r2SCAN+rVV10 predicts that triclinic C14H13BrO4 (P-1) has an electron effective mass at 13° from the normal to the ac plane of 4.4 m_e, a m_e* (13° from [100]) of 10 m_e and an electron effective mass along a direction 5° from the reciprocal axis c* of 36 m_e.

r2SCAN predicts that Li2AgZnF6 (P1) has a m_e* (7° from [100]) of 11 m_e.

r2SCAN gives tetragonal ordered BeTe0.6Se0.4 (I-4m2) an in-plane (ab) electron effective mass of 0.30 m_e and an electron effective mass m_e* along the c direction of 3.9 m_e.

r2SCAN+U gives eveite (Mn2(AsO4)(OH)) a m_e* along b of 0.44 m_e, an electron effective mass m_e* along the c direction of 0.46 m_e and an effective mass of electrons along the crystallographic a axis of 0.48 m_e.

r2SCAN+rVV10 gives RbSrSbS4 (P21/m) a m_e* along b of 0.46 m_e, a m_e* (16° from [001]) of 1.1 m_e and a m_e* (16° from a*) of 1.6 m_e.

r2SCAN+U+rVV10 predicts that RbTlFeBr4 (P21) has an electron effective mass along a direction 4° from the reciprocal axis c* of 10 m_e and a m_e* (4° from [100]) of 34 m_e.

r2SCAN+rVV10 predicts that tetragonal Rb2AgAuBr6 (I4/mmm) has an in-plane (ab) electron effective mass of 0.21 m_e.

r2SCAN+rVV10 gives YHIBr (R3m) an in-plane (ab) electron effective mass of 1.4 m_e and an electron effective mass m_e* along the c direction of 0.67 m_e.

r2SCAN+U predicts that stibivanite (VSb2O5) (C2/c) has a m_e* (3° from [001]) of 0.72 m_e, a m_e* along b of 1.0 m_e and a m_e* (3° from a*) of 2.5 m_e.

r2SCAN predicts that SnNb2O6 (C2/c) has a m_e* along b of 1.8 m_e, an electron effective mass along a direction 34° from the reciprocal axis c* of 2.1 m_e and a m_e* (34° from [100]) of 4.7 m_e.

r2SCAN+rVV10 gives tetragonal Cs2HgSeBr6 (I4/mmm) an in-plane (ab) electron effective mass of 0.91 m_e and an electron effective mass m_e* along the c direction of 0.17 m_e.

r2SCAN gives monoclinic Gd4TiO4Se4 (C2/m) a m_e* along b of 0.24 m_e, a m_e* (10° from a*) of 3.1 m_e and a m_e* (10° from [001]) of 25 m_e.

r2SCAN gives Li4BiSc3S8 (R-3m) an in-plane (ab) electron effective mass of 0.74 m_e and an electron effective mass m_e* along the c direction of 1.2 m_e.

r2SCAN predicts that monoclinic Na3FeSe3 (P2_1/c) has a m_e* along b of 8.0 m_e and an electron effective mass along a direction 2° from the reciprocal axis c* of 37 m_e.

r2SCAN+rVV10 predicts that triclinic CuGa6Sb7Te8Cl24 (P-1) has a m_e* (11° from [001]) of 1.9 m_e, an electron effective mass at 14° from the normal to the ac plane of 5.6 m_e and a m_e* (24° from [100]) of 13 m_e.

r2SCAN+rVV10 predicts that tetragonal CaSnSe2 (P4/nmm) has an in-plane (ab) electron effective mass of 0.097 m_e and an electron effective mass m_e* along the c direction of 2.0 m_e.

r2SCAN predicts that Na2BaPtH8 (P-3m1) has an in-plane (ab) electron effective mass of 0.53 m_e and an electron effective mass m_e* along the c direction of 0.45 m_e.

r2SCAN+rVV10 gives monoclinic SeOF2 (P2_1) a m_e* (8° from [100]) of 1.8 m_e, a m_e* along b of 7.7 m_e and an electron effective mass along a direction 8° from the reciprocal axis c* of 8.2 m_e.

r2SCAN gives triclinic Na2AgPdCl6 (P1) a conduction-band effective mass at 20° from [1−11] of 0.95 m_e, a m_e* (15° from a*) of 2.0 m_e and an electron effective mass at 3° from the b axis of 3.0 m_e.

r2SCAN predicts that rhombohedral CdAl4P4Se (R3m) has an in-plane (ab) electron effective mass of 0.33 m_e and an electron effective mass m_e* along the c direction of 0.52 m_e.

r2SCAN predicts that monoclinic CaZnTi2O6 (C2/c) has a m_e* (12° from [001]) of 1.5 m_e and a m_e* (12° from a*) of 6.3 m_e.

r2SCAN+rVV10 predicts that triclinic C8H6BrIN2O3 (P-1) has a m_e* (19° from [100]) of 1.4 m_e and a conduction-band effective mass at 2° from [110] of 9.9 m_e.

r2SCAN+U+rVV10 predicts that triclinic HgMnI3 (P-1) has a conduction-band effective mass at 9° from [01−1] of 2.1 m_e, a conduction-band effective mass at 11° from [111] of 3.3 m_e and a conduction-band effective mass at 20° from [1−1−1] of 6.3 m_e.

r2SCAN+rVV10 gives triclinic C9H10NO12Tb (P-1) a m_e* along b of 2.8 m_e.